Calculated properties

Crystal & Space group & System & Theory & Result \\
\hline
WRh2 & Immm, No. 71 & - & LDA+SOC & density of states within about 0.2 eV of the Fermi level 0.958 states/eV per atom; mean Fermi velocity 3.933 10⁵ m/s \\
V4FeW3 & Im-3m, No. 229 & +5.4% shear strain between [110] and [001] & DFT (PBEsol) & density of states within about 0.2 eV of the Fermi level 0.545 states/eV per atom; energy relative to the unstrained cell 10.44 meV/atom; shear stress 4.920 GPa \\
Ti3N & Cmmm & - & HSEsol & density of states within about 0.2 eV of the Fermi level 0.381 states/eV per atom; mean Fermi velocity 4.138 10⁵ m/s \\
Mg2YAu2 & I4/mmm, No. 139 & - & HSE06 hybrid DFT & density of states within about 0.2 eV of the Fermi level 0.420 states/eV per atom \\